HSE06 predicts that neutral Zr$_\text{In}$ in Heusler ZrAu$_2$In (space group #225) (32-atom cell) has a density of electronic states g(E) within roughly 0.4 eV on either side of the Fermi level of 0.322 states/eV per atom. r²SCAN predicts that Nb$_\text{Ta}$ in ZrTaSe$_2$Te$_2$ (space group #164) (8.33% Nb) (remark: doubtful: the cells may differ in a second way, such as a distortion that only some of them made, so their differences needn't come from the stated change) has a density of electronic states g(E) within roughly 0.4 eV on either side of the Fermi level of 0.369 states/eV per atom.